Calculated properties

At the r²SCAN level, In2Al3As2Sb3 (space group R3m, rhombohedral) (-4.5% biaxial (0001) strain at constant perpendicular cell length) shows an energy relative to the unstrained cell of 56.82 meV/atom and a mean in-plane stress, positive in tension of -7.665 GPa.
According to PBEsol, Mg2SeTe (space group I-42d, tetragonal) ((100)-plane biaxial strain: +0.75%) has an energy relative to the unstrained cell of 0.358 meV/atom and a mean in-plane stress, positive in tension of 0.265 GPa.
According to r²SCAN+D3(BJ), TiTeSe2S2 (space group P-1, triclinic) ((100)-plane biaxial strain: +1.2%) has an energy relative to the unstrained cell of 1.684 meV/atom and a mean in-plane stress, positive in tension of 0.944 GPa.
At the GFN1-xTB (tight binding) level, 2H-WS2 (+3.6% shear deformation between [0001] and [11-20]) (remark: doubtful: it relaxed to a cell whose proportions differ from the given one's by over 8%) shows an energy relative to the unstrained cell of 0.811 meV/atom and a shear stress of 0.405 GPa.